DFT results

formula, symmetry, theory, result, observed
AlRuBi₂O₆, No. 87, DFT-PBEsol, magnetic moment 0.10 Bohr magnetons per atom, -
Al₅In₃Sb₈, No. 156, DFT (r2SCAN), ΔEf -0.22 eV/atom, -
In₂SbI, No. 186, PBE+D3(BJ), lattice parameter a 4.592 Å; unit-cell parameter c 17.56 Å; D_calc 4.952 g/cc; mean distance to the closest neighbouring atom 2.930 Å; shortest I–neighbor distance in the first coordination shell 3.146 Å; d_max from I to its first coordination shell 3.146 Å, -
MgGeP₂, No. 33, HSE06@PBE, calculated minimum vertical band gap 2.353 eV, "MgGeP2 (sphalerite, F-43m): band gap = 2.0 eV"